DFT results

- TaW4Mo4 (I4/mmm), (100)-oriented surface, 4.7-Å-thick slab: r2SCAN meta-GGA surface formation energy 4.1 J/m^2
- Mo4GaGeC2 (P-6m2), (11-20)-oriented surface, 4.6-Å-thick slab: r2SCAN+SOC N(E) within ~0.2 eV of E_F 0.635 states/eV per atom
- LaLuCu2O5 (Cm): N12 N(E) within ~0.4 eV of E_F 0.245 states/eV per atom
- Sc6AsS5 (C2/m), Ti_Sc defect (site 2 of 2), doped with 16.7% titanium: HSE06 hybrid DFT N(E) within ~0.4 eV of E_F 0.194 states/eV per atom
- B5N2PAs2 (Cm), neutral Vac_N defect (site 1 of 2), 30-atom supercell: r2SCAN+rVV10 calculated largest energy gap near the Fermi level 0.325 eV, calculated energy gap between occupied and unoccupied states 0.155 eV
- Mg3Pd3Ga2 (Cmcm), (001)-oriented surface, 13.1-Å-thick slab: r2SCAN meta-GGA N(E) within ~0.2 eV of E_F 0.334 states/eV per atom
- Ag3Cu2 (R-3m), Pt substituting for Ag (next to 12 Ag), 1 in 21: r2SCAN+rVV10+SOC (remark: doubtful: it includes the strain energy of another functional's geometry) substitution energy -0.1 eV
- ScZr2ZnN (P4/mmm), neutral O_i defect, 30-atom supercell: r2SCAN meta-GGA N(E) within ~0.4 eV of E_F 0.501 states/eV per atom
- Ti8In (I4/mmm), (001) surface, 7.8 Å film: PET-MAD-S 1.6 (machine-learned potential) surface formation energy 1.9 J/m^2
- Pb4SnSe2Te3 (Imm2), (010) surface, 9.5 Å film: r2SCAN+rVV10 EA 3.7 eV
- Ca2CrNbO6 (P21/c), (010)-oriented surface, 11.0-Å-thick slab: r2SCAN meta-GGA (remark: not the ground state) EA 3.4 eV
- FePt3Ga (C2/c), (010) surface, 7.2 Å film: DFT (PBEsol) largest atomic spin magnetic moment 3.126 μB
- WSTe (F-43m), (001) surface, 15.2 Å film: DFT (PBEsol) surface formation energy 0.6 J/m^2
- Y3Rh2Sn, (101) film, about 10 Å thick (on the ordered crystal's own axes), with Co for the outermost Rh: HSE06 hybrid DFT N(E) within ~0.2 eV of E_F 0.372 states/eV per atom
- MgRh6SiAs3 (P-6m2), Cd_Mg defect, doped with 25% cadmium: DFT (PBEsol) N(E) within ~0.4 eV of E_F 0.456 states/eV per atom
- L12 AuCu3 (Pm-3m), Mg substituting for Cu, 8.33% Mg: HSE06 hybrid DFT N(E) within ~0.4 eV of E_F 0.229 states/eV per atom
- pyrochlore KNbO3, Cs_K defect, site fraction 1/8: HSE06 hybrid DFT substitution energy 0.6 eV
- TaPt (Pmma): DFT (PBEsol) N(E) within ~0.4 eV of E_F 0.755 states/eV per atom
- MgSn5Te6 (C2/m): r2SCAN meta-GGA calculated min. direct gap 0.523 eV
- Sr2GaTaO6 (Fm-3m), neutral Vac_Sr defect, 40-atom supercell, referenced to the pure elements: r2SCAN meta-GGA formation energy E_f 9.6 eV
- InGaSSe (Pmn21), (100)-oriented surface, 3.9-Å-thick slab: HSE06 hybrid DFT IP 6.0 eV
- Ta2MoSi2 (P4/mbm), Al_Si defect, site fraction 1/12: DFT (PBEsol) N(E) within ~0.4 eV of E_F 0.592 states/eV per atom
- HfTi6SiC4 (P-6m2): HSE06 hybrid DFT N(E) within ~0.4 eV of E_F 0.320 states/eV per atom
- HfSn2SiO8 (Immm): HSE06 hybrid DFT m_e* 0.33 m_e
- Ti3Nb2Ru5 (P-1): r2SCAN meta-GGA N(E) within ~0.4 eV of E_F 0.688 states/eV per atom
- NbMo3Se8 (P-6m2), neutral Vac_Mo defect (site 1 of 2), 36-atom supercell, referenced to the pure elements: MACE-MPA-0 (machine-learned potential) (remark: doubtful: it includes the strain energy of another functional's geometry) formation energy E_f 3.8 eV
- Mg3WRh4 (I4/mmm): DFT (PBEsol) volume 15 Å³ per atom
- Rh, (001)-oriented surface, 17.0-Å-thick slab: DFT-LDA N(E) within ~0.2 eV of E_F 1.421 states/eV per atom
- TeAs2 (P-3m1): r2SCAN0 (remark: doubtful) calculated largest energy gap near the Fermi level 0.400 eV, calculated energy gap between occupied and unoccupied states 0.400 eV
- ScIn2AlN4 (P2/m), As substituting for N (next to 2 Al, 3 In and 1 Sc), 1 in 16: optB88-vdW calculated largest energy gap near the Fermi level 0.831 eV, calculated energy gap between occupied and unoccupied states 0.831 eV
- Mo4SSe2Te5 (Cm), Br_Se defect (site 2 of 2), site fraction 1/4: rVV10 substitution energy 0.7 eV
- YbFe2 (P63/mmc), (10-10) surface, 8.6 Å film: DFT (PBEsol) (remark: doubtful) N(E) within ~0.2 eV of E_F 2.642 states/eV per atom, spin polarization ratio near the Fermi energy -52.63 %